First-principles data

a-InGaZnO4 (cooling rate 3 K/ps), O atom (neighbours In at 2.05 Å (which has 5 O), In at 2.06 Å (4 O), In at 2.17 Å (5 O); 3.0 Å from the defect) at an O vacancy (charge +2; the missing O was bonded to 2 In, 1 Ga and 1 Zn; nearest metals In at 2.4 Å, In at 2.5 Å, Zn at 2.5 Å, Ga at 2.9 Å and Ga at 3.4 Å)
functional: r²SCAN with a full core hole
remark: such values missed their lab check; a learned potential made the glass
change in oxygen K-edge X-ray absorption onset energy from that of the same atom without the defect: -0.68 eV
O K-edge XAS centroid shift vs. the same atom in the defect-free structure: 0.00 eV